Computed values

compound & symmetry & case & theory & remark & formation energy relative to that of off-center C on V's site [eV] & E$_{f}$ − E$_{f}$,min for C sites, V-rich limit bounded by zero native defect formation energy [eV] & E$_{f}$ − E$_{f}$,min for C sites, Si-rich limit bounded by zero native defect formation energy [eV] & E$_{f}$ − E$_{f}$,min for C sites at mid-range chemical potentials [eV] \\
\hline
VSi$_{2}$ (vanadium disilicide) & P6$_{2}$22, no. 180 & vacancy-carbon pair (v$_\text{V}$–C$_\text{i}$), in a hole beside the vacant site & GGA-PBEsol & not checked against measurements & -0.70 & 3.20 & 0.00 & 0.98 \\